DFT results

ZrCu2Ge in Fm-3m was studied in PBEsol (remark: without LO-TO splitting), where its highest zone-center phonon equals 194 cm-1.

In4Sb3Bi in P-43m was studied in PBEsol, where its lowest optical phonon at the zone centre (negative if imaginary) equals 29.38 cm⁻¹.

IrSiTe in P21/c was studied in r2SCAN+rVV10, where its calculated band gap equals 1.14 eV.

Within HSE06, BaAg2GaS4 in I-42m (remark: doubtful: it includes the strain energy of another functional's geometry) is found to have a formation energy of -0.90 eV/atom.

Within MS1, Ga3B2P5 in Imm2 is found to have a volume of 16.5 Å³/atom.

AuGaSe2 in P42/m was studied in HSE06, where its calculated smallest direct gap equals 3.665 eV.

Within PBEsol, Hf6Mn3NiIr2 in Immm is found to have a formation energy of -0.50 eV/atom.

CdHgSTe in Pmm2 (+1.6% (001) biaxial strain) was studied in WC, where its energy relative to the unstrained cell equals 1.722 meV/atom and its mean in-plane stress, positive in tension equals 0.581 GPa.